DFT results

Compound	Symmetry	Method	Bulk elastic modulus [GPa]
DyRh2Ge2	I4/mmm, #139	DFT (r2SCAN)	148